Computed values

| Formula | Symmetry | Case | Theory | Remark | Result |
|---|---|---|---|---|---|
| OH-terminated amorphous SiO2 (4.1 OH nm⁻²) | - | reaction Mo(cht)(CO)3 → Mo(cht)(CO)2* + CO (Mo(cht)(CO)3 = tricarbonyl(cycloheptatriene)molybdenum) at a full inhibitor layer of trimethoxy(propyl)silane (bound by Si(nPr)(OMe)3 + H* → SiC5H13O2* + CH4O; 2.8 per nm²), less one molecule per cell,, 1.45 nm² periodic slab, gas held at 10 Pa | transition-state theory on rev-vdW-DF2//r2SCAN+rVV10 | not checked against measurements; one patch of a glass that a learned potential made; the slab has a lower form; with estimated vibrations | Arrhenius activation energy for desorption of the gaseous product at 250 °C 0.17 eV; log10 k in s⁻¹ for the product desorption step at 250 °C 11.9 |
| Zr | P6_3/mmc, no. 194 | neutral vacancy (V_Zr) | optB86b-vdW on r2SCAN geometries | not checked against measurements | formation energy E_f 2.17 eV |